Computed values

LDA gives Cs2LiRhF6 [Fm-3m] (remark: without LO-TO splitting) a maximum zone-center phonon frequency (no LO-TO splitting) of 501 cm^-1. SevenNet-l3i5 (machine-learned potential) predicts that Ag2HfWO6 [R3] (remark: without LO-TO splitting) has a maximum zone-center phonon frequency (no LO-TO splitting) of 730 cm^-1. PET-OMat-S (machine-learned potential) gives Cs5CoSO2 [P4/mmm] (remark: without LO-TO splitting) a maximum zone-center phonon frequency (no LO-TO splitting) of 659 cm^-1. MACE-MPA-0 (machine-learned potential) gives NaLiTlPO4 [I-4] (remark: without LO-TO splitting) a maximum zone-center phonon frequency (no LO-TO splitting) of 917 cm^-1. PET-OMat-S (machine-learned potential) gives Fe2Co5Ni [I4/mmm] (remark: without LO-TO splitting) a maximum zone-center phonon frequency (no LO-TO splitting) of 289 cm^-1. r2SCAN gives Ca2CdTe3 [Immm] (remark: without LO-TO splitting) a maximum zone-center phonon frequency (no LO-TO splitting) of 179 cm^-1. MACE-MPA-0 (machine-learned potential) gives Al3ScO6 [R-3] (remark: without LO-TO splitting) a maximum zone-center phonon frequency (no LO-TO splitting) of 771 cm^-1. HSE06 predicts that PdRu8 [I4/mmm] (remark: without LO-TO splitting) has a maximum zone-center phonon frequency (no LO-TO splitting) of 251 cm^-1. PBEsol predicts that TaCo6Ti5 [Cmmm] (remark: without LO-TO splitting) has a maximum zone-center phonon frequency (no LO-TO splitting) of 308 cm^-1. r2SCAN gives Pb4S2SeTe [P3m1] (remark: without LO-TO splitting) a maximum zone-center phonon frequency (no LO-TO splitting) of 220 cm^-1. PET-OMat-S (machine-learned potential) gives Ir8Pt [I4/mmm] (remark: without LO-TO splitting) a maximum zone-center phonon frequency (no LO-TO splitting) of 185 cm^-1. PET-OMAD-S (machine-learned potential) gives BaSrCu2Si2 [P-6m2] (remark: without LO-TO splitting) a maximum zone-center phonon frequency (no LO-TO splitting) of 298 cm^-1.